Calculated properties

According to r2SCAN, Fe4Ni2GeSi [P-4m2] has a bare conduction-electron plasma energy E<sub>p</sub> of 5.97 eV, a ħω of the lowest plasmon of 18.19 eV, a −ε<sub>1</sub>/ε<sub>2</sub> at 633 nm of 0.03, a fraction of incident sunlight absorbed by an opaque specimen of 42 %, a VLT (10 nm film) of 27 % and a width of the hyperbolic region of 0.00 eV.
According to r2SCAN, Cs2CeF6 [P-3m1] has a formation enthalpy of -3.62 eV per atom.
At the r2SCAN level, ZnInGa<sub>5</sub> [P4/mmm, tetragonal] shows an ω<sub>p</sub> of 8.98 eV, an rms band velocity at the Fermi level of 12.6 ×10⁵ m/s, a product of electrical resistivity ρ and carrier mean free path λ of 8.08 ×10⁻¹⁶ Ω m², a minimum plasma frequency of 8.31 eV, a maximum plasma frequency of 9.29 eV and a ρλ along the most favorable axis of 7.65 ×10⁻¹⁶ Ω m².
According to r2SCAN+rVV10, PdBiSb [Pmn2<sub>1</sub>, orthorhombic] has an avg. Bader vol. (Pd) of 20.4 Å3, an avg. Bader vol. (Bi) of 27.8 Å3 and an avg. Bader vol. (Sb) of 26.6 Å3.
At the r2SCAN level, fluorite-type PtSn2 [Fm-3m] shows an avg. Bader vol. (Pt) of 24.8 Å3 and an avg. Bader vol. (Sn) of 21.6 Å3.
At the r2SCAN level, Sr<sub>3</sub>Ge<sub>2</sub>Si<sub>2</sub> [C2/m, monoclinic] shows a mean imaginary part of the interband dielectric function from 800 to 2500 nm of 16.
At the r2SCAN+rVV10 level, C<sub>11</sub>H<sub>6</sub>ClO<sub>3</sub>P [P-1, triclinic] shows a principal EFG component V<sub>zz</sub> at the P site of -16.3 ×10²¹ V/m², a η<sub>Q</sub>(P) of 0.07, a principal EFG component V<sub>zz</sub> at the Cl site of 22.1 ×10²¹ V/m², a η<sub>Q</sub>(Cl) of 0.06, an absolute value of the nuclear quadrupole coupling constant of chlorine of 43.7 MHz and a position of the highest-frequency peak in the chlorine NQR spectrum of 21.9 MHz.
At the r2SCAN level, Tl<sub>2</sub>MnPaS<sub>4</sub> [P2/m, monoclinic] shows a shortest Mn–S bond length of 2.62 Å, a shortest Pa–S bond length of 2.66 Å and a shortest Tl–S bond length of 3.24 Å.
According to r2SCAN, MnIr<sub>3</sub> [I4/mmm, tetragonal] has a C<sub>11</sub> of 448 GPa, a C<sub>12</sub> of 229 GPa, a C<sub>13</sub> of 198 GPa, a C<sub>33</sub> of 452 GPa, a C<sub>44</sub> of 203 GPa and a C<sub>66</sub> of 225 GPa.
At the r2SCAN+U level, PuOCl [P4/nmm, tetragonal] shows a magnetization M of 1.67 μ_B/atom.
At the r2SCAN level, Ta<sub>4</sub>BSe<sub>5</sub> [C2/m, monoclinic] shows a C<sub>11</sub> of 123 GPa, a C<sub>12</sub> of 25.9 GPa, a C<sub>13</sub> of 24.4 GPa, a C<sub>22</sub> of 224 GPa, a C<sub>23</sub> of 55.9 GPa and a C<sub>33</sub> of 166 GPa.
According to r2SCAN+U, VOF [Pmn21] has a valence-band effective DOS at 300 K of 4.3e+19 cm⁻³, a ΔE to next VB (same spin) of 0.24 eV and an absolute VBM↑–VBM↓ separation of 2.51 eV.
At the r2SCAN+U+rVV10 level, Rb<sub>2</sub>NaCuBr<sub>5</sub> [Cmc2<sub>1</sub>, orthorhombic] shows a cell volume per atom of 32.4 Å³ per atom.
According to r2SCAN, KPbGaF6 [P312] has a shortest Ga–F bond length of 1.91 Å, a shortest Pb–F bond length of 2.44 Å and a shortest K–F bond length of 2.70 Å.
According to r2SCAN, Nb<sub>5</sub>VRu<sub>2</sub> [I4/mmm, tetragonal] has an ω<sub>p</sub> of 5.38 eV, an rms band velocity at the Fermi level of 5.86 ×10⁵ m/s, a product of electrical resistivity ρ and carrier mean free path λ of 10.7 ×10⁻¹⁶ Ω m², a minimum plasma frequency of 5.13 eV, a maximum plasma frequency of 5.51 eV and a ρλ along the most favorable axis of 10.1 ×10⁻¹⁶ Ω m².
According to r2SCAN, half-Heusler URhSb has an ω<sub>p</sub> of 0.53 eV, an rms band velocity at the Fermi level of 1.25 ×10⁵ m/s and a product of electrical resistivity ρ and carrier mean free path λ of 339 ×10⁻¹⁶ Ω m².
According to r2SCAN, Sc<sub>3</sub>Co<sub>2</sub>Pd [P4/mmm, tetragonal] has a site-projected magnetic moment of Co of 1.30 μ_B and a site-projected magnetic moment of Pd of 0.03 μ_B.
According to r2SCAN, Sc<sub>7</sub>Ir<sub>2</sub>Se<sub>2</sub> [Imm2, orthorhombic] has an electronic density of states at the Fermi level N(E<sub>F</sub>) of 0.51 per eV per atom.
According to r2SCAN, BaPtAuAl<sub>5</sub> [Imm2, orthorhombic] has a principal EFG component V<sub>zz</sub> at the Ba site of 12.5 ×10²¹ V/m², a η<sub>Q</sub>(Ba) of 0.22, an absolute value of the nuclear quadrupole coupling constant of barium of 71.6 MHz and a position of the highest-frequency peak in the barium NQR spectrum of 36.1 MHz.
According to r2SCAN+rVV10, C<sub>18</sub>H<sub>16</sub>IS<sub>8</sub> [P-1, triclinic] has an imaginary part of the interband dielectric function at 0.5 eV of 0.69, an imaginary part of the interband dielectric function at 0.75 eV of 0.87, an imaginary part of the interband dielectric function at 1 eV of 0.07, an imaginary part of the interband dielectric function at 1.25 eV of 0.00, an imaginary part of the interband dielectric function at 1.5 eV of 0.21 and an imaginary part of the interband dielectric function at 2 eV of 1.3.
At the r2SCAN level, Hf<sub>3</sub>Zr<sub>3</sub>AlSb<sub>2</sub> [P-62m, hexagonal] shows a width of the hyperbolic region of 0.00 eV and a mean imaginary part of the interband dielectric function from 800 to 2500 nm of 34.
At the r2SCAN level, YPt2Zn2 [I4/mmm] shows a mean net atomic charge of Y from Bader analysis of 1.87 e, a mean net atomic charge of Pt from Bader analysis of -1.35 e and a mean net atomic charge of Zn from Bader analysis of 0.42 e.
At the r2SCAN level, Y<sub>2</sub>Ni<sub>3</sub>PtAs<sub>4</sub> [P-4m2, tetragonal] shows a formation enthalpy of -0.85 eV per atom.
According to r2SCAN, Fr<sub>2</sub>KCmF<sub>6</sub> [I4/m, tetragonal] has a Cm–F nearest-neighbor distance of 2.27 Å, a shortest K–F bond length of 2.59 Å and a shortest Fr–F bond length of 3.20 Å.
According to r2SCAN, D03 FeCo<sub>3</sub> has an absorption cross section per unit volume of a small sphere in water from 400 to 700 nm of 16 μm²/μm³ and an absorption cross section per unit volume of a small sphere in water from 700 to 1350 nm of 5.7 μm²/μm³.
According to r2SCAN, Sc<sub>3</sub>CoIn<sub>3</sub>Sn<sub>2</sub> [P-62m, hexagonal] has a mean net atomic charge of Sc from Bader analysis of 1.47 e, a mean net atomic charge of Co from Bader analysis of -0.96 e, a mean net atomic charge of In from Bader analysis of -0.21 e and a mean net atomic charge of Sn from Bader analysis of -1.41 e.
At the r2SCAN level, Cd<sub>4</sub>ZnO<sub>5</sub> [I4, tetragonal] shows a conduction-band effective mass of 0.16 mₑ.
At the r2SCAN level, BaCu<sub>5</sub>In<sub>2</sub> [Immm, orthorhombic] shows an imaginary part of the interband dielectric function at 3 eV of 7.7 and an imaginary part of the interband dielectric function at 5 eV of 4.5.
According to r2SCAN, YNbCo<sub>4</sub>B<sub>4</sub> [P4/mmm, tetragonal] has a formation enthalpy of -0.47 eV per atom.
According to r2SCAN, Ti2Nb5Rh [Pbam] has a mean net atomic charge of Ti from Bader analysis of 1.04 e, a mean net atomic charge of Nb from Bader analysis of -0.10 e and a mean net atomic charge of Rh from Bader analysis of -1.59 e.
At the r2SCAN level, NbWCr<sub>2</sub> [Fm-3m, cubic] shows a spontaneous magnetization of 0.13 T and a spin polarization at E<sub>F</sub> of -2 %.
According to r2SCAN+rVV10, BaCaZn [Cmcm, orthorhombic] has a C<sub>44</sub> of 12.5 GPa, a C<sub>55</sub> of 16.2 GPa and a C<sub>66</sub> of 11.7 GPa.